## Zr2SSe3 [Pmn21], sheet, 1 layer
HSEsol results
calculated E_g^dir: 1.266 eV

## ordered Hg0.5Zn0.5S0.75Te0.25 [P3m1], (11-20) slab, film thickness 4.0 Å
HISS results
calculated E_g^dir: 3.274 eV

## In5PAs2Sb2 [Imm2]
HISS+SOC results
calculated E_g^dir: 0.416 eV

## Bi2Mg2Ba [I4/mmm]
r2SCAN meta-GGA results
calculated E_g^dir: 0.729 eV